crystal & symmetry & functional & result \\
\hline
C$_{12}$H$_8$ClFN$_4$O$_7$ & P$\bar{1}$ & r²SCAN+rVV10 & minimum C–Cl interatomic distance 1.72 Å \\
Na$_2$MgPuCl$_8$ & P2/m & r²SCAN+rVV10 & minimum Mg–Cl interatomic distance 2.38 Å; minimum Pu–Cl interatomic distance 2.58 Å; minimum Na–Cl interatomic distance 2.66 Å \\
C11H11BrS3Si & P-1 & r²SCAN+rVV10 & minimum C–H interatomic distance 1.08 Å; C–C nearest-neighbor distance 1.36 Å; minimum C–S interatomic distance 1.71 Å; minimum Si–C interatomic distance 1.86 Å; minimum C–Br interatomic distance 1.89 Å \\
C$_{16}$H$_{20}$CuMo$_6$N$_6$O$_{22}$ & P$\bar{1}$ & r²SCAN+rVV10 & minimum Cu–N interatomic distance 2.00 Å \\
AuSb$_2$P & Cm & r2SCAN & minimum Au–P interatomic distance 2.52 Å; minimum Sb–P interatomic distance 2.58 Å; minimum Au–Sb interatomic distance 2.77 Å \\
Hf$_3$Pd$_4$Bi$_4$ & I$\bar{4}$2m & r2SCAN & minimum Hf–Pd interatomic distance 2.69 Å; minimum Pd–Bi interatomic distance 2.76 Å \\
TiTa5 & P21/m & r2SCAN & Ta–Ta nearest-neighbor distance 2.81 Å; minimum Ti–Ta interatomic distance 2.85 Å \\
CuMnF$_6$ & R$\bar{3}$ & r²SCAN+U & minimum Mn–F interatomic distance 1.82 Å; minimum Cu–F interatomic distance 1.99 Å \\
NaSn$_5$ & P$\bar{4}$2$_1$m & r2SCAN & Sn–Sn nearest-neighbor distance 2.82 Å; minimum Na–Sn interatomic distance 3.09 Å \\
Ti5PdIn4 & P4/mmm & r2SCAN & minimum Ti–Pd interatomic distance 2.77 Å; In–In nearest-neighbor distance 2.95 Å; Ti–Ti nearest-neighbor distance 2.95 Å \\
MgNi2Fe3Sb(PO4)6 & P1 & r²SCAN+U & minimum P–O interatomic distance 1.49 Å; minimum Fe–O interatomic distance 1.92 Å; minimum Sb–O interatomic distance 1.93 Å; minimum Mg–O interatomic distance 2.01 Å; minimum Ni–O interatomic distance 2.02 Å \\
Rb$_3$NpPu$_3$Te$_8$ & R$\bar{3}$m & r²SCAN+rVV10 & minimum Np–Te interatomic distance 3.08 Å; minimum Pu–Te interatomic distance 3.14 Å; minimum Rb–Te interatomic distance 3.64 Å \\
Na2CaCdSb2 & Pmc21 & r²SCAN+rVV10 & minimum Cd–Sb interatomic distance 2.86 Å; minimum Na–Sb interatomic distance 3.07 Å; minimum Ca–Sb interatomic distance 3.16 Å \\
La$_2$ZnAl & P4/mmm & r2SCAN & minimum La–Zn interatomic distance 3.26 Å; minimum La–Al interatomic distance 3.29 Å \\
Hg$_3$ZnTe$_4$ & I$\bar{4}$2m & r²SCAN+rVV10 & minimum Zn–Te interatomic distance 2.64 Å; minimum Hg–Te interatomic distance 2.82 Å \\
Na2MnGeSe4 & I-4 & r²SCAN+rVV10 & minimum Ge–Se interatomic distance 2.36 Å; minimum Mn–Se interatomic distance 2.51 Å; minimum Na–Se interatomic distance 2.81 Å \\